Within r2SCAN, orthorhombic InRh$_{2}$Y$_{2}$ in Immm is found to have a cell volume per atom of 21.3 Å³ per atom.

Within r2SCAN, hexagonal Zn$_{3}$Au$_{2}$Sc in P6/mmm is found to have a cell volume per atom of 16.9 Å³ per atom.

Within r2SCAN+rVV10, orthorhombic TcF$_{6}$ is found to have a cell volume per atom of 13.1 Å³ per atom.

orthorhombic InPd$_{2}$La$_{6}$ in Immm was studied in r2SCAN, where its cell volume per atom equals 31.6 Å³ per atom.

Within r2SCAN, orthorhombic PtPdCo$_{2}$ in Cmmm is found to have a cell volume per atom of 13.2 Å³ per atom.

monoclinic Sn$_{2}$PtCa$_{2}$ in C2/m was studied in r2SCAN, where its cell volume per atom equals 25.6 Å³ per atom.

Within r2SCAN+U, tetragonal VFr$_{3}$OF$_{5}$ in I4mm is found to have a cell volume per atom of 22.1 Å³ per atom.

Within r2SCAN, monoclinic TiTl$_{2}$Te$_{3}$O$_{12}$ in C2 is found to have a cell volume per atom of 14.4 Å³ per atom.

Within r2SCAN+U+rVV10, monoclinic MoTl$_{3}$Br$_{7}$ in Cm is found to have a cell volume per atom of 31.4 Å³ per atom.

monoclinic ZnFrBr$_{3}$ in C2/m was studied in r2SCAN+rVV10, where its cell volume per atom equals 35.3 Å³ per atom.

orthorhombic Zn$_{3}$PtCa in Cmcm was studied in r2SCAN, where its cell volume per atom equals 18.6 Å³ per atom.

Pd2Au2Zn7 in C2/m was studied in r2SCAN, where its cell volume per atom equals 15.5 Å³ per atom.

Within r2SCAN, orthorhombic Ni$_{8}$Ge$_{2}$As in Immm is found to have a cell volume per atom of 11.6 Å³ per atom.

Within r2SCAN, monoclinic Pt$_{2}$PdCo$_{2}$ in C2/m is found to have a cell volume per atom of 13.8 Å³ per atom.

Within r2SCAN, monoclinic Ru$_{2}$CoLa$_{6}$ in P2$_{1}$/c is found to have a cell volume per atom of 29.4 Å³ per atom.

tetragonal CoLiGe in P4/nmm was studied in r2SCAN, where its cell volume per atom equals 14.6 Å³ per atom.